| Formula | Case | Theory | Remark | Result |
|---|---|---|---|---|
| InGaZnO₄ quenched into the amorphous state at 270 K ps⁻¹ | Ga atom (bonded to 4 O; 3.74 Å from the defect) at interstitial H (charge -1; as H on metal; nearest metals Zn at 1.6 Å, Zn at 1.8 Å, In at 2.7 Å, Zn at 3.2 Å and Zn at 3.6 Å) | DFT (r2SCAN) | such values missed their lab check; a learned potential made the glass; the structure isn't a minimum in HSE06; usually not the lowest form at this charge | ⁷¹Ga quadrupole coupling constant (C_Q) 20.4 MHz; EFG asymmetry parameter η 0.32 |
| amorphous In-Ga-Zn oxide (In:Ga:Zn = 1:3:6) | Ga atom (bonded to 4 O; 3.64 Å from the defect) at an O vacancy holding two H (charge 0; as two H on metals; the missing O was bonded to 1 Ga and 3 Zn; nearest metals Zn at 2.0 Å, Zn at 2.1 Å, Ga at 2.6 Å, Zn at 2.8 Å and Zn at 3.3 Å) | LAK on r2SCAN geometries | such values missed their lab check; a learned potential made the glass | ⁷¹Ga quadrupole coupling constant (C_Q) -23.4 MHz |
| amorphous mixed oxide of indium, gallium and zinc in the atomic proportions 1:2:1 | Ga atom (bonded to 4 O; to 5 O without the defect; 2.67 Å from the defect) at interstitial H (charge +1; as a hydroxyl; nearest metals Ga at 2.4 Å, Ga at 2.4 Å, Ga at 2.7 Å, Ga at 2.8 Å and Ga at 3.2 Å) | DFT (r2SCAN) | such values missed their lab check; a learned potential made the glass; includes a lasting rearrangement of the glass; the sign means little, as η is near 1 | ⁷¹Ga quadrupole coupling constant (C_Q) -14.5 MHz; EFG asymmetry parameter η 0.90 |
| amorphous In-Ga-O with In:Ga = 3:1 | Ga atom (bonded to 4 O at 1.82 to 1.87 Å), defect-free, quenched sample 4 | r2SCAN with semicore states | such values missed their lab check; a learned potential made the glass | ⁷¹Ga quadrupole coupling constant (C_Q) 9.3 MHz |